Crystal & System & Theory & Remark & Isotropic Se-77 hyperfine coupling constant of the atom with the largest spin density, charge state +1 [MHz] \\
\hline
N dangling bond (backed by two Ga and one Al) with Se in place of the N near the interface of Al2O3 on Al0.25Ga0.75N(0001) & distance from interface 2 1.3 Å, within Al0.25Ga0.75N, (000-1) N-face in contact with Al2O3 & HSE06 & one site in one model; this method missed its lab check & 27.5 \\